DFT results

## Si(110) with one H on each top Si atom versus amorphous SiO₂ with 4.1 OH per nm², initial uptake of GeCl4 with no inhibitor, precursor supplied at 10 Pa
transition-state theory on rev-vdW-DF2//r2SCAN+rVV10 (no better than guessing on published processes) results
remark: this method missed its lab check on sticking probabilities; first steps on ideal surfaces, not a film's selectivity; one patch of a glass that a learned potential made; the limits are for a further step that takes 1 s or no time; the reference surface relaxed to a lower form; the slab has a lower form; this approach missed its lab check on selectivity; uptake on SiO2 may be too high
lower limit of the decimal logarithm of the uptake rate on H-passivated Si(110) relative to that on SiO₂ at 400 °C: -10.1
lower limit of the decimal logarithm of the uptake rate on H-passivated Si(110) relative to that on SiO₂ at 500 °C: -8.7
lower limit of the decimal logarithm of the uptake rate on H-passivated Si(110) relative to that on SiO₂ at 600 °C: -7.7
upper estimate of the decadic logarithm of the uptake-rate ratio of H-terminated Si(110) to SiO₂ at 400 °C: -6.1
upper estimate of the decadic logarithm of the uptake-rate ratio of H-terminated Si(110) to SiO₂ at 500 °C: -5.2
upper estimate of the decadic logarithm of the uptake-rate ratio of H-terminated Si(110) to SiO₂ at 600 °C: -4.5